Simulation summary

r2SCAN-L run on Mg2RuCu in P4/mmm, +3% biaxial strain in the (110) plane finished: volume = 15.5 Å³/atom
PBEsol run on TaWIr6 in P-6m2, -2% biaxial strain in the (0001) plane finished: volume = 14.1 Å³/atom